DFT results

CuInZrS3 (space group P21/m, no. 11) | r²SCAN | electron density of states mass: 1.3 m_e | effective density of conduction states at 300 K: 3.8e+19 per cm³ | distance to the next conduction band: 0.14 eV | hole mass: 1.6 m_e | hole density of states mass: 3.2 m_e | effective density of valence states at 300 K: 1.5e+20 per cm³
MgGaF6 (space group Fm-3m, no. 225) | r²SCAN | interband ε2 (0.5 eV): 2.6 | interband ε2 (0.75 eV): 0.57 | interband ε2 (1 eV): 0.42 | interband ε2 (1.25 eV): 0.85 | interband ε2 (1.5 eV): 0.63 | interband ε2 (2 eV): 0.04
MnPd5Cu2 (space group I4/mmm, no. 139) | r²SCAN | volume: 14.1 Å³ per atom
CaIrInGa (space group C2/m, no. 12) | r²SCAN | mean Bader basin volume (Ca): 14.0 Å³ | mean Bader basin volume (Ir): 26.9 Å³ | mean Bader basin volume (In): 24.0 Å³ | mean Bader basin volume (Ga): 18.7 Å³
ZrSnBi (space group P4/nmm, no. 129) | r2SCAN+rVV10 | states at the Fermi level per eV per atom of its element (Zr 4d): 0.61 | states at the Fermi level per eV per atom of its element (Sn 5s): 0.029 | states at the Fermi level per eV per atom of its element (Sn 5p): 0.19 | states at the Fermi level per eV per atom of its element (Bi 6s): 0.013 | states at the Fermi level per eV per atom of its element (Bi 6p): 0.29
Ho4Ni2InGe4 (space group C2/m, no. 12) | r²SCAN | states at the Fermi level per eV per atom of its element (Ho 5d): 0.34 | states at the Fermi level per eV per atom of its element (Ni 3d): 0.39 | states at the Fermi level per eV per atom of its element (In 5s): 0.013 | states at the Fermi level per eV per atom of its element (In 5p): 0.15 | states at the Fermi level per eV per atom of its element (Ge 4s): 0.012 | states at the Fermi level per eV per atom of its element (Ge 4p): 0.16
C9H9Br2CuN2 (space group C2/m, no. 12) | r2SCAN+rVV10 | elastic constant (C46): -0.2 GPa
Na3AgSn2O6 (space group C2/m) | r²SCAN | distance to the next valence band: 0.00 eV
Y4MnS7 (space group Cm, no. 8) | r²SCAN | formation energy: -2.16 eV per atom
Ca4AgAu3 (space group Pmm2, no. 25) | r²SCAN | elastic constant (C11): 57.1 GPa | elastic constant (C12): 38.6 GPa | elastic constant (C13): 37.3 GPa | elastic constant (C22): 76.6 GPa | elastic constant (C23): 44.7 GPa | elastic constant (C33): 74.0 GPa
ScZr4Zn (space group P4/mmm, no. 123) | r²SCAN | absorption of a small sphere in water (400 to 700 nm): 15 μm²/μm³ | absorption of a small sphere in water (700 to 1350 nm): 5.3 μm²/μm³
inverse Heusler Mn2NiAl | r²SCAN | permittivity at 633 nm (ε1): 5.3 | permittivity at 633 nm (ε2): 14